compound	symmetry	system	theory	result
orthorhombic TiThN₂	Pnma, orthorhombic	(110) surface	r2SCAN	work function 2.49 eV
hexagonal GaIr₃Mo₃	P6₃/m, hexagonal	-	r2SCAN+rVV10	net magnetization 0.00 μB per atom